Simulation summary

| Crystal | Case | Theory | Remark | Core-level Si 2p binding-energy shift (relative to the same atom without the defect) [eV] | Initial-state part of the Si 2p shift (relative to the same atom without the defect) [eV] | Final-state (screening) part of the Si 2p shift (relative to the same atom without the defect) [eV] |
|---|---|---|---|---|---|---|
| SiO2 on Si0.75Ge0.25(001) biaxially strained to the Si lattice constant | Si atom (bonded to 3 O at 1.62 to 1.65 Å and 1 Si at 2.51 Å; 1.3 Å from the defect's centre; 5.3 Å into the amorphous SiO2 from the interface) at an O vacancy (charge 0; 4.5 Å into the amorphous SiO2 from the interface) in a stack | PBEsol ΔSCF on HSE06 geometries | atoms' shifts narrowly missed their lab check; one small model of the interface; the alloy is an ordered stand-in; a final state kept from drawing electrons into an empty level; the frozen core made Si's shifts 12% too large in test molecules | -0.55 | 0.01 | -0.56 |